First-principles data

Formula; Case; Functional; Remark; Result
elementary step CCHCHCHCCHCHC* → CHCHCHC* + CCHCHC* on Rh(111) at an O precoverage of 6.0 nm⁻²; A = 1.01 nm²; harmonic transition-state theory on rev-vdW-DF2; "this method missed its lab check on clean surfaces' barriers; the layer rearranges into a higher form than its reference, and a lower one may exist; may be too fast, as any rise to the separated fragments isn't counted"; log10(k_rev/s⁻¹) at 300 °C, per site at unit coverages 5.9
reaction Mo(PhEt)2* → Mo(cyclo[C(CHCH3)CHCHCHCHCH])(PhEt)* + H* on Mo(110); PhEt: ethylbenzene; harmonic transition-state theory on RPBE//rev-vdW-DF2; -; "log10(k_rev/s⁻¹) at 300 °C, per site at unit coverages -9.9; log10 of the reactive uptake coefficient per gas-surface collision at T = 300 °C -9.5"
*CH2OH → *HCHO + *H on Al3Ta(110) (Al-terminated); -; harmonic transition-state theory on rev-vdW-DF2; "this method missed its lab check on barriers; a lower minimum than the products' lies just after the saddle"; log10(k_rev/s⁻¹) at 300 °C, per site at unit coverages 8.2
Ir(111): SiH3OC(CH3)(CHC(CH3)(O))* -> SiH2OC(CH3)(CHC(CH3)(O))* + H*; -; harmonic transition-state theory on RPBE//rev-vdW-DF2; "a pose with a barely broken bond is lower; the barrier may be far too high, as the path may not begin at the reactant's lowest pose; it probably has a faster way to split; no saddle was found on the path; further bonds break past the saddle"; log10(k_rev/s⁻¹) at 300 °C, per site at unit coverages -0.8
SiH2OCH(CH3)2(a) → SiHOCH(CH3)2(a) + H(a) step on the C49-TiSi2(021) slab terminated by Si (bulk cell with a < c < b); -; harmonic transition-state theory on r2SCAN+rVV10//rev-vdW-DF2; "the same calculation in rev-vdW-DF2 missed its lab check on barriers; the surface itself rearranges"; log10(k_rev/s⁻¹) at 300 °C, per site at unit coverages 8.1
the reaction Ir(acac)(CO)2* → Ir(CH3C(O)CHC(CH2)O)(CO)2* + H* on Si-terminated IrSi(011) (axes b < a < c); acac: acetylacetonate; harmonic transition-state theory on RPBE//rev-vdW-DF2; a bond is so stretched that an adsorbate may be little more than its pieces; log10(k_rev/s⁻¹) at 300 °C, per site at unit coverages 3.0
dissociation of adsorbed CH3CH(CH3)OH into adsorbed CH3CH(CH3)O and H on Cu(111); -; harmonic transition-state theory on RPBE//rev-vdW-DF2; -; "log10(k_rev/s⁻¹) at 300 °C, per site at unit coverages 4.8; log10 of the reactive uptake coefficient per gas-surface collision at T = 300 °C -15.4"
Al(CH3)3(ads) → Al(CH3)2(ads) + CH3(ads) on Co(0001); -; harmonic transition-state theory on r2SCAN+rVV10//rev-vdW-DF2; "the same calculation in rev-vdW-DF2 missed its lab check on barriers; it probably has a faster way to split; no saddle, as the path falls straight to the products; a reactant or product has no intact minimum"; log10(k_rev/s⁻¹) at 300 °C, per site at unit coverages 8.5
surface reaction CHOH(ads) → HCO(ads) + H(ads) on the Mo/N-terminated (001) plane of β-Mo2N; -; harmonic transition-state theory on RPBE//rev-vdW-DF2; -; log10(k_rev/s⁻¹) at 300 °C, per site at unit coverages -1.8
elementary step Al(C2H5)3* + RuCl2(CO)3* → Al(C2H5)3Cl* + RuCl(CO)3* on Al-terminated RuAl(100); -; harmonic transition-state theory on optB88-vdW//rev-vdW-DF2; "the same calculation in rev-vdW-DF2 missed its lab check on barriers; a pose with a barely broken bond is lower; only an estimate, as no saddle converged"; log10(k_rev/s⁻¹) at 300 °C, per site at unit coverages 5.6
conversion of surface-bound Al(CH3)2 and WOF4 into surface-bound Al(CH3)2F and WOF3 on W(110); -; harmonic transition-state theory on RPBE//rev-vdW-DF2; "a bond is so stretched that an adsorbate may be little more than its pieces; only an estimate, as no saddle converged"; log10(k_rev/s⁻¹) at 300 °C, per site at unit coverages 1.6
the reaction Al(CH3)3* + CuI* → Al(CH3)3I* + Cu* on Al-terminated θ-CuAl2(001); -; harmonic transition-state theory on rev-vdW-DF2; "this method missed its lab check on barriers; the surface itself rearranges; only an estimate, as no saddle converged; further bonds break past the saddle"; log10(k_rev/s⁻¹) at 300 °C, per site at unit coverages 9.8
surface step WOCl4* + Si* ⟶ WOCl3* + SiCl* on tetragonal WSi2(112) terminated by Si; -; harmonic transition-state theory on RPBE//rev-vdW-DF2; "the surface itself rearranges; the saddle has no imaginary mode on a rigid slab; the barrier may be far too high, as the path may not begin at the reactant's lowest pose"; log10(k_rev/s⁻¹) at 300 °C, per site at unit coverages 3.6
the reaction Ti(NH3)Br4* → TiBr4* + NH3* on N/Ti-terminated TiN(100); -; harmonic transition-state theory on r2SCAN+rVV10//rev-vdW-DF2; "the same calculation in rev-vdW-DF2 missed its lab check on barriers; a lower minimum than the products' lies just after the saddle; only an estimate, as no saddle converged"; log10(k_rev/s⁻¹) at 300 °C, per site at unit coverages 7.6
reaction Ru(dmbd)(CO)3* → Ru(CO)3* + dmbd* on Ru(0001); dmbd: 2,3-dimethylbutadiene; harmonic transition-state theory on RPBE//rev-vdW-DF2; "the path may rise further; only an estimate, as no saddle converged"; "log10(k_rev/s⁻¹) at 300 °C, per site at unit coverages -1.5; log10 of the reactive uptake coefficient per gas-surface collision at T = 300 °C -8.0"
decomposition of adsorbed SiI3N(C(CH3)(NCH3))(CH3) to adsorbed SiI2N(C(CH3)(NCH3))(CH3) and adsorbed I over the Ru/Si-terminated (110) surface of RuSi in the CsCl structure; -; harmonic transition-state theory on optB88-vdW//rev-vdW-DF2; the same calculation in rev-vdW-DF2 missed its lab check on barriers; "log10(k_rev/s⁻¹) at 300 °C, per site at unit coverages -8.7; log10 of the reactive uptake coefficient per gas-surface collision at T = 300 °C 0.0"
*CH3C(O)CHCC → *CH2C(O)CHCC + *H on CoSi2(111) (Si-terminated); -; harmonic transition-state theory on r2SCAN+rVV10//rev-vdW-DF2; the same calculation in rev-vdW-DF2 missed its lab check on barriers; log10(k_rev/s⁻¹) at 300 °C, per site at unit coverages 5.4
*SiH2I2 → *SiHI2 + *H on NbSi2(10-12) (Si-terminated); -; harmonic transition-state theory on RPBE//rev-vdW-DF2; "it probably has a faster way to split; no saddle, as the path falls straight to the products; further bonds break past the saddle"; "log10(k_rev/s⁻¹) at 300 °C, per site at unit coverages 9.7; log10 of the reactive uptake coefficient per gas-surface collision at T = 300 °C -2.4"
the reaction Co(Cp)* + H* → Co* + CpH* on Al/Co-terminated CoAl(110); -; harmonic transition-state theory on r2SCAN+rVV10//rev-vdW-DF2; "the same calculation in rev-vdW-DF2 missed its lab check on barriers; the energy of spin polarization is rev-vdW-DF2's; the program warned about an electronic state; may be too high, as its change with spin is borrowed; the saddle is only one stage's, and another may be higher; the barrier may be too low, as DFT didn't follow the whole path; DFT didn't follow the whole path; the slab's lower magnetic state isn't used"; log10(k_rev/s⁻¹) at 300 °C, per site at unit coverages 3.0
the reaction NH3* + Cl* → NH2* + HCl* on Si-terminated MnP-type RhSi(011) (axes b < a < c); -; harmonic transition-state theory on optB88-vdW//rev-vdW-DF2; the same calculation in rev-vdW-DF2 missed its lab check on barriers; log10(k_rev/s⁻¹) at 300 °C, per site at unit coverages 12.5
reaction Sc(CH3NC(CH3)NCH2)* → Sc* + CH3NC(CH3)NCH2* on Al/Sc-terminated Al3Sc(111) precovered with 12.1 N per nm²; A = 1.16 nm²; harmonic transition-state theory on optB88-vdW//rev-vdW-DF2; "the same calculation in rev-vdW-DF2 missed its lab check on clean surfaces' barriers; the surface itself rearranges; the layer rearranges into a higher form than its reference, and a lower one may exist; the layer has a lower arrangement that the search missed; counts from the reactant's rearranged layer; the top may be too high, as its layer is in a higher form than the reactant's; may include a further rebuilding of the surface; only an estimate, as no saddle converged"; log10(k_rev/s⁻¹) at 300 °C, per site at unit coverages -3.9
the reaction AlHF* → AlF* + H* on Al/Rh-terminated RhAl(110); -; harmonic transition-state theory on r2SCAN+rVV10//rev-vdW-DF2; the same calculation in rev-vdW-DF2 missed its lab check on barriers; log10(k_rev/s⁻¹) at 300 °C, per site at unit coverages 12.1
SiHCH3* dissociation to CH3* + SiH* on Si-terminated MoSi2(112) (tetragonal phase); -; harmonic transition-state theory on optB88-vdW//rev-vdW-DF2; "the same calculation in rev-vdW-DF2 missed its lab check on barriers; the surface itself rearranges"; log10(k_rev/s⁻¹) at 300 °C, per site at unit coverages 1.0
SiI3(ads) → SiI2(ads) + I(ads) on NiSi(111) with mixed Ni/Si termination; -; harmonic transition-state theory on optB88-vdW//rev-vdW-DF2; "the same calculation in rev-vdW-DF2 missed its lab check on barriers; the surface itself rearranges; a bond is so stretched that an adsorbate may be little more than its pieces"; log10(k_rev/s⁻¹) at 300 °C, per site at unit coverages 6.2